First-principles data

At the r2SCAN level, BiCd2O2(AsO4) (Cmc21) (no spin) shows a V/N of 14 A^3/atom.
At the B3LYP level, Bi8Lu7CaO32 (P1, triclinic) shows a V/N of 13 A^3/atom.